First-principles data

Within GGA-PBEsol, Ga3 N5 Y2 (space group No. 139) is found to have an effective mass of electrons of 0.22 m_e. Al1 La1 Mg1 O4 (space group No. 107) was studied in SCAN, where its effective mass of electrons equals 0.39 m_e.